## NH3* → NH2* + H* on Mo(110)
harmonic transition-state theory on rev-vdW-DF2 results
remark: this method missed its lab check on barriers
log10 of the forward rate constant in s⁻¹ (200 °C): 5.8
log10 of the forward rate constant in s⁻¹ (300 °C): 6.9
log10 of the forward rate constant in s⁻¹ (400 °C): 7.7
log10 of the backward rate constant in s⁻¹ (300 °C, per site at unit coverages): -0.5
log10 of the reaction probability per collision from the gas (300 °C): -0.1